Within DFT-PBE, Ga2AlP3 (space group I-4m2) is found to have a calculated smallest direct gap of 1.784 eV.